First-principles data

Crystal & Space group & Case & Method & Remark & Result \\
\hline
Sc$_5$SiS$_5$ & C2/m & V$_\text{Sc}^{0}$ (site 3 of 3), vs. pure elements, 44 atoms/cell & DFT-LDA & doubtful: it includes the strain energy of another functional's geometry & defect formation energy 4.94 eV \\
Sc2TaNbGe2 & - & (001) film, about 15 Å thick & optB86b-vdW & - & E$_{vac}$ − E$_F$ 2.88 eV \\